Simulation summary

When the (S_Si + S_Si) complex in diamond cubic Si (spin magnetic moments of 0 and 1 μB in charge states +2 and +1, respectively) is calculated with r²SCAN (remark: depends on the cell's size; such energies were too low in their lab check), the vertical emission energy for radiative electron capture at charge state +2 is 0.32 eV, the optical ionization energy (vertical) for electron detrapping from charge +1 is 0.36 eV, the classical (Franck-Condon) emission energy for radiative hole capture at charge +1 is 0.42 eV and the vertical valence-band-to-defect transition energy, initial charge +2 is 0.45 eV.
We ran HSE on the (H_i + C_O) complex in bixbyite In2O3 (spin magnetic moments of 1 and 0 μB in charge states 0 and -1, respectively) (remark: one charge is never the lowest (negative U); the host also self-traps holes; such energies were too low in their lab check) and found that its classical (Franck-Condon) emission energy for radiative hole capture at charge -1 is 1.38 eV.
We ran r²SCAN on Bi on Zr's site in monoclinic ZrO2 (P21/c) (net spin 1 μB at charge 0 and 0 μB at charge -1) (remark: one charge is never the lowest (negative U); such energies were too low in their lab check) and found that its vertical emission energy for radiative electron capture at charge state 0 is 2.06 eV and its optical ionization energy (vertical) for electron detrapping from charge -1 is 3.63 eV.
We ran DD-r²SCAN on the point defect Cd_Sn in rutile O2Sn (spin magnetic moments of 2 and 1 μB in charge states 0 and -1, respectively) (remark: such values missed their lab check) and found that its vertical emission energy for radiative electron capture at charge state 0 is 1.97 eV, its optical ionization energy (vertical) for electron detrapping from charge -1 is 3.22 eV, its classical (Franck-Condon) emission energy for radiative hole capture at charge -1 is 0.77 eV and its vertical valence-band-to-defect transition energy, initial charge 0 is 2.02 eV.
We ran DD-r²SCAN on the (H_i + Ta_Hf) complex in monoclinic HfO2 (spin magnetic moments of 0 and 1 μB in charge states 0 and -1, respectively) (remark: such values missed their lab check) and found that its vertical emission energy for radiative electron capture at charge state 0 is 0.26 eV and its optical ionization energy (vertical) for electron detrapping from charge -1 is 2.12 eV.
When vanadium incorporated on the Ga sublattice in zincblende GaSb (F-43m, #216) (spin magnetic moments of 2 and 3 μB in charge states 0 and -1, respectively) is calculated with HSE (remark: such energies were too low in their lab check), the vertical emission energy for radiative electron capture at charge state 0 is 0.13 eV, the optical ionization energy (vertical) for electron detrapping from charge -1 is 0.39 eV, the classical (Franck-Condon) emission energy for radiative hole capture at charge -1 is 0.38 eV and the vertical valence-band-to-defect transition energy, initial charge 0 is 0.64 eV.
When the (V_Ga + Ca_Ga) complex in beta-Ga2O3 (C2/m, #12) (on two Ga sites with 4 and 6 O neighbours (mean bond lengths 1.84 and 2.00 Å, respectively), total moment 2 μB at q = +2 and 1 μB at q = +1, metastable geometry at q = +2 and +1) is calculated with DD-r²SCAN (remark: one charge is never the lowest (negative U); the same atoms are lower as another defect; may be a broken-symmetry spin state; such values missed their lab check), the vertical emission energy for radiative electron capture at charge state +2 is 3.30 eV.
When Cl on C's site next to a vacancy of Si in 4H-SiC (P63mc) (on the hexagonal site of Si and the quasi-cubic site of C, net spin 1 μB at charge +2 and 2 μB at charge +1) is calculated with DD-r²SCAN (remark: the spin is unsure; may be a broken-symmetry spin state; such values missed their lab check), the vertical emission energy for radiative electron capture at charge state +2 is 2.15 eV, the optical ionization energy (vertical) for electron detrapping from charge +1 is 2.79 eV, the classical (Franck-Condon) emission energy for radiative hole capture at charge +1 is 0.71 eV and the vertical valence-band-to-defect transition energy, initial charge +2 is 1.36 eV.
We ran HISS on the point defect O_i in hexagonal La2O3 (P-3m1, #164) (spin magnetic moments of 1 and 0 μB in charge states +1 and 0, respectively) (remark: one charge is never the lowest (negative U); such values missed their lab check) and found that its vertical emission energy for radiative electron capture at charge state +1 is 3.54 eV.
We ran HISS on the (H_i + Si_C) complex in diamond (C) (total magnetic moment 1 μB for q = 0 and 0 μB for q = -1, metastable configuration at q = 0) (remark: the pair isn't bound at some charges; such values missed their lab check) and found that its vertical emission energy for radiative electron capture at charge state 0 is 1.83 eV, its optical ionization energy (vertical) for electron detrapping from charge -1 is 2.73 eV, its classical (Franck-Condon) emission energy for radiative hole capture at charge -1 is 3.29 eV and its vertical valence-band-to-defect transition energy, initial charge 0 is 4.19 eV.
We ran HISS on the (H_i + B_Al) complex in 2H-AlN (total magnetic moment 1 μB for q = 0 and 0 μB for q = -1, metastable configuration at q = 0) (remark: one charge is never the lowest (negative U); such values missed their lab check) and found that its vertical emission energy for radiative electron capture at charge state 0 is 3.27 eV, its optical ionization energy (vertical) for electron detrapping from charge -1 is 5.12 eV, its classical (Franck-Condon) emission energy for radiative hole capture at charge -1 is 1.50 eV and its vertical valence-band-to-defect transition energy, initial charge 0 is 3.35 eV.
When Cr on Ti's site in rutile TiO2 (P42/mnm) (net spin 2 μB at charge 0 and 3 μB at charge -1) is calculated with HSE (remark: depends on the cell's size; such energies were too low in their lab check), the vertical emission energy for radiative electron capture at charge state 0 is 1.26 eV and the optical ionization energy (vertical) for electron detrapping from charge -1 is 3.32 eV.
When the point defect N_O in ordered Hf0.5Zr0.5O2 (Pc, #7) (at an O site coordinated by 2 Hf and 1 Zr (mean distance 2.11 Å), magnetic moment 1 μB in charge state 0 and 0 μB in charge state -1, metastable configuration in charge state -1) is calculated with HSE (remark: one charge is never the lowest (negative U); such energies were too low in their lab check), the vertical emission energy for radiative electron capture at charge state 0 is 2.12 eV and the optical ionization energy (vertical) for electron detrapping from charge -1 is 4.57 eV.
When the point defect C_O in rocksalt MgO (spin magnetic moments of 3 and 2 μB in charge states +1 and 0, respectively) is calculated with HSE (remark: such energies were too low in their lab check), the vertical emission energy for radiative electron capture at charge state +1 is 2.87 eV, the optical ionization energy (vertical) for electron detrapping from charge 0 is 5.25 eV, the classical (Franck-Condon) emission energy for radiative hole capture at charge 0 is 1.29 eV and the vertical valence-band-to-defect transition energy, initial charge +1 is 3.67 eV.
We ran DD-r²SCAN on the (V_O + In_Zn) complex in B4 OZn (spin magnetic moments of 1 and 0 μB in charge states +2 and +1, respectively) (remark: one charge is never the lowest (negative U); the pair isn't bound at some charges; such values missed their lab check) and found that its vertical emission energy for radiative electron capture at charge state +2 is 1.29 eV, its optical ionization energy (vertical) for electron detrapping from charge +1 is 3.24 eV, its classical (Franck-Condon) emission energy for radiative hole capture at charge +1 is 0.11 eV and its vertical valence-band-to-defect transition energy, initial charge +2 is 2.06 eV.
We ran HISS on the (O_i + Zr_Si) complex in low quartz (O2Si) (spin magnetic moments of 1 and 0 μB in charge states +1 and 0, respectively) (remark: it has rearranged away from the named sites; such values missed their lab check) and found that its vertical emission energy for radiative electron capture at charge state +1 is 3.64 eV, its optical ionization energy (vertical) for electron detrapping from charge 0 is 8.81 eV, its classical (Franck-Condon) emission energy for radiative hole capture at charge 0 is 0.17 eV and its vertical valence-band-to-defect transition energy, initial charge +1 is 5.33 eV.
When the (V_Ga + Ca_Ga) complex in wurtzite GaN (P63mc, #186) (spin magnetic moments of 2 and 1 μB in charge states +2 and +1, respectively) is calculated with HSE (remark: the same atoms are lower as another defect; such energies were too low in their lab check), the vertical emission energy for radiative electron capture at charge state +2 is 2.19 eV and the vertical valence-band-to-defect transition energy, initial charge +2 is 1.03 eV.
When the point defect B_i in c-BN (spin magnetic moments of 1 and 0 μB in charge states +2 and +1, respectively) is calculated with HSE (remark: one charge is never the lowest (negative U); such energies were too low in their lab check), the vertical emission energy for radiative electron capture at charge state +2 is 1.96 eV and the vertical valence-band-to-defect transition energy, initial charge +2 is 3.83 eV.
We ran DD-r²SCAN on Re on Al's site in α-Al2O3 (R-3c) (net spin 1 μB at charge -1 and 0 μB at charge -2) (remark: such values missed their lab check) and found that its vertical emission energy for radiative electron capture at charge state -1 is 0.61 eV, its optical ionization energy (vertical) for electron detrapping from charge -2 is 3.07 eV, its classical (Franck-Condon) emission energy for radiative hole capture at charge -2 is 7.07 eV and its vertical valence-band-to-defect transition energy, initial charge -1 is 9.54 eV.
We ran DD-r²SCAN on Ir on Ga's site in zinc-blende GaP (F-43m) (net spin 0 μB at charge 0 and 1 μB at charge -1, in a metastable form at charge -1) (remark: the spin is unsure; a lower electronic state was found; such values missed their lab check) and found that its vertical emission energy for radiative electron capture at charge state 0 is 0.93 eV, its optical ionization energy (vertical) for electron detrapping from charge -1 is 1.35 eV, its classical (Franck-Condon) emission energy for radiative hole capture at charge -1 is 1.01 eV and its vertical valence-band-to-defect transition energy, initial charge 0 is 1.42 eV.
We ran HSE on the point defect B_Ge in alpha-quartz GeO2 (spin magnetic moments of 1 and 0 μB in charge states 0 and -1, respectively) (remark: such energies were too low in their lab check) and found that its vertical emission energy for radiative electron capture at charge state 0 is 1.26 eV, its optical ionization energy (vertical) for electron detrapping from charge -1 is 4.59 eV, its classical (Franck-Condon) emission energy for radiative hole capture at charge -1 is 0.99 eV and its vertical valence-band-to-defect transition energy, initial charge 0 is 4.32 eV.
When the (V_In + Si_Ga) complex in GaInO4Zn (P2/m, #10) (ordered cation arrangement, at the In site with 6 O nearest neighbours, mean distance 2.19 Å, net magnetization 1 μB in charge state -1 and 0 μB in charge state -2) is calculated with DD-r²SCAN (remark: such values missed their lab check), the vertical emission energy for radiative electron capture at charge state -1 is 0.83 eV, the optical ionization energy (vertical) for electron detrapping from charge -2 is 3.35 eV, the classical (Franck-Condon) emission energy for radiative hole capture at charge -2 is 0.73 eV and the vertical valence-band-to-defect transition energy, initial charge -1 is 3.25 eV.
We ran DD-r²SCAN on the point defect Re_In in ZB InP (spin magnetic moments of 1 and 0 μB in charge states +1 and 0, respectively) (remark: such values missed their lab check) and found that its vertical emission energy for radiative electron capture at charge state +1 is 0.78 eV, its optical ionization energy (vertical) for electron detrapping from charge 0 is 0.97 eV, its classical (Franck-Condon) emission energy for radiative hole capture at charge 0 is 0.51 eV and its vertical valence-band-to-defect transition energy, initial charge +1 is 0.70 eV.
We ran r²SCAN on the point defect Al_Sc in cubic O3Sc2 (6-coordinate Sc site, mean Sc–O bond length 2.12 Å, spin-only moments 1 μB (charge +1) and 0 μB (charge 0), charge 0 in a higher-lying local minimum) (remark: such energies were too low in their lab check) and found that its vertical emission energy for radiative electron capture at charge state +1 is 3.21 eV and its vertical valence-band-to-defect transition energy, initial charge +1 is 1.23 eV.